Formula  Symmetry  Method  Result
C12H12Dy2N2O16  P-1, No. 2  r²SCAN+rVV10  elastic stiffness C45 -4.5 GPa; elastic stiffness C46 -17.6 GPa; elastic stiffness C56 -2.1 GPa
Zr4Mo2Sn3C3  C2/c  r2SCAN meta-GGA  N_4d(EF) of Zr in states/(eV·Zr atom) 0.72; N_4d(EF) of Mo in states/(eV·Mo atom) 0.97; N_5s(EF) of Sn in states/(eV·Sn atom) 0.042; N_5p(EF) of Sn in states/(eV·Sn atom) 0.25; N_2p(EF) of C in states/(eV·C atom) 0.091
RbLi2(IO3)3  P21/c  r2SCAN meta-GGA  computed minimum direct band gap 4.37 eV; computed band gap with SOC 4.27 eV
K2ZrI2Cl4  I4/mmm  r²SCAN+rVV10  formation energy -1.97 eV/atom
Ta4Rh5Sb5  I-4  r2SCAN meta-GGA  energy separation between the two highest valence bands 0.09 eV
VW6Mo  Cmmm  r2SCAN meta-GGA  bulk modulus B0 300 GPa
Sb(SeH)Se  Pnma, No. 62  r²SCAN+rVV10  5s orbital population per Sb atom (occupied states) 1.9; antimony 5s band centre (filled states only, valence band top at zero) -8.08 eV; 5p orbital population per Sb atom (occupied states) 2.5; 1s orbital population per H atom (occupied states) 0.6; hydrogen 1s band centre (filled states only, valence band top at zero) -5.02 eV; 4p orbital population per Se atom (occupied states) 4.4
NaGeTeO5  C2/c, No. 15  r2SCAN meta-GGA  DOS(EF) 0.071 per eV per atom